Computed values

compound  symmetry  case  experiment  method  remark  result
Ni2Mn3Cr  Amm2, No. 38  external pressure of 12 GPa  -  SCAN  -  calculated electronic band gap 0.0 eV
Ta4V3W  P4/mmm  -  -  PBEsol+DMFT  -  largest local d moment surviving at long times in the paramagnet 0.501 Bohr magnetons; max. instantaneous d moment 1.920 Bohr magnetons; mass enhancement factor 1.269
SnPtRhSc  I-4m2, No. 119  -  -  DFT-LDA  -  mean carrier speed at the Fermi energy 2.701 10⁵ m/s
MnPd2In  Fm-3m  +1% biaxial strain in the (001) plane  -  DFT (PBEsol)  -  calculated density 10.11 g/cm3; average nearest-neighbor distance 2.733 Å; d_min(In–first shell) 2.733 Å; d_max from In to its first coordination shell 2.733 Å; strain component in the direction normal to (001) -1.843 %
Mo2WNi3AlGe2  Pm  -  -  SevenNet-0 (machine-learned potential)  doubtful: it relaxed to a cell whose proportions differ from the given one's by over 8%  lowest ω_opt(Γ) (< 0 if imaginary) 65.48 1/cm
GeSn6C  R3m, No. 160  external pressure of 8 GPa  -  r2SCAN meta-GGA  -  ΔV/V -12.55 %
PbYb3C  Pm-3m, No. 221  -  -  SevenNet-0 (machine-learned potential)  doubtful: the cell is unstable against strain in DFT  GH 22.82 GPa; Hill-averaged Young's modulus 56.84 GPa; elastic stiffness c11 71.96 GPa; elastic stiffness c12 19.81 GPa; elastic stiffness c44 20.88 GPa; νH 0.245
C4H6N4O3S2  P-1, No. 2  -  -  rVV10  doubtful  hole effective mass mh* harmonically averaged over directions 5.553 mₑ
Ru4MoTi5  P4/mmm, No. 123  -  -  vdW-DF-C09  -  DOS near EF (about ±0.2 eV) 0.543 states/eV per atom
ZrAgZn2  Fm-3m  -  -  r2SCAN meta-GGA  -  reflectance R at λ = 589 nm 46.91 %; real part of the complex refractive index at 589 nm 2.807; k (589 nm) 2.580; real part of the complex refractive index at 193 nm 1.750; k (193 nm) 2.285
Pb5MgSe2Te4  P3m1, No. 156  -  -  r2SCAN meta-GGA  without LO-TO splitting  highest-frequency Γ mode without LO–TO splitting 200 1/cm
Cr4Sn  I4/m  -  -  DFT (PBEsol)  -  formation enthalpy 0.2 eV atom⁻¹
Bi2Te3  P-3m1  -  Bi2Te3 (R-3m): smallest direct gap = 0.18 eV  PBEsol+D3(BJ)  -  calculated minimum direct band gap 0.595 eV
HgCd4STe4  R3m, No. 160  -  -  DFT (PBEsol)  without LO-TO splitting  highest-frequency Γ mode without LO–TO splitting 263 1/cm
Y6Mg2N  Fm-3m, No. 225  -  -  WC  doubtful: it includes the strain energy of another functional's geometry  formation enthalpy -0.4 eV atom⁻¹
MnRb3O4  I-42m, No. 121  external pressure of 1 GPa  -  r2SCAN meta-GGA  -  atomic volume 20 Å3/atom
Ag5F4I  I4/m  +1.5% biaxial strain in the (001) plane  -  PBEsol+D3(BJ)  -  calculated minimum direct band gap 0.702 eV
Ni5Co2W5  C2/m, No. 12  -  -  DFT (PBEsol)  -  mean W-site bond distance (CN = 12) 2.612 Å
Ag3RuHf4  P4/mmm, No. 123  -  -  DFT (PBEsol)  without LO-TO splitting  highest-frequency Γ mode without LO–TO splitting 176 1/cm
In2Y6CN  P4/mmm, No. 123  -  -  SevenNet-0 (machine-learned potential)  without LO-TO splitting  highest-frequency Γ mode without LO–TO splitting 440 1/cm
Nb2CSe2  R-3m  started as R-3m  -  vdW-DF3-opt2  -  atomic volume 17 Å3/atom
Ni4PtRh5  P3m1, No. 156  -2.4% axial strain in the [0001] direction  -  DFT (PBEsol)  -  lattice parameter along the a axis 2.664 Å; cell parameter along the c axis 20.44 Å; calculated density 12.48 g/cm3; average nearest-neighbor distance 2.495 Å; d_min(Pt–first shell) 2.664 Å; d_max from Pt to its first coordination shell 2.740 Å
Cs2CuNiCl6  P-3m1  -  -  TM  -  net spin moment 0.3 μ_B/atom
GaIrCaSrO6  Cm, No. 8  +1% axial strain in the [001] direction  -  HSE06 hybrid DFT  -  net spin moment 0.2 μ_B/atom